Calculated properties

Sr2Pd4ZnIn3 (P-4m2) was studied in r²SCAN, where its interband ε2 (0.5 eV) equals 72, its interband ε2 (0.75 eV) equals 37, its interband ε2 (1 eV) equals 38, its interband ε2 (1.25 eV) equals 26, its interband ε2 (1.5 eV) equals 17 and its interband ε2 (2 eV) equals 9.8.
Within r2SCAN+rVV10, Fr3Rb2(O2)4 (C2/m) is found to have a computed band gap of 0.00 eV.
Within r²SCAN, Cr6NiIr5 (Immm) is found to have a mean Bader basin volume (Cr) of 9.7 Å³, a mean Bader basin volume (Ni) of 12.1 Å³ and a mean Bader basin volume (Ir) of 17.9 Å³.
Within r2SCAN + SOC, Sr2SeBr2 (R-3m) is found to have a valence split off energy of 0.37 eV, a valence spin splitting of 0.00 meV, a valence spin splitting coefficient α of 0.00 eV Å, a conduction spin splitting of 0.00 meV and a conduction spin splitting coefficient α of 0.00 eV Å.